formula, space group, method, formation energy [eV per atom]
rubidium bismuth oxide RbBiO3, R-3, r2SCAN, -1.26
Rb4OIBr, I4mm, r2SCAN+rVV10, -1.55
Mn3Cr2S6, P-3m1, r2SCAN, -1.01
K2WTcO6, Fm-3m, r2SCAN, -2.15